Computed values

Q: What does r2SCAN molecular dynamics give for the recoil ejection of AlF from the surface of rearranged form of amorphous Al2O3 with OH, then modified (OH replaced by F: 3.6 per nm²) (kick along the outward normal to the group AlF as a whole with ligands that it shared with its neighbours, which has 4 Al-O and 1 F-Al bonds to the surface and whose Al lies 2.39 Å below the highest atom, 1.11 nm² cell at 0 K, one trajectory after a recoil of 28.56 eV) (remark: a learned potential made the glass)?
A: The rise of the AlF (at 42.89 fs) is 3.57 Å, the rise of the AlF (at 51.81 fs) is 4.02 Å, the rise of the AlF (at 63.55 fs) is 4.55 Å, the rise of the AlF (at 74.8 fs) is 5.00 Å and the rise of the AlF (at 87.94 fs) is 5.53 Å.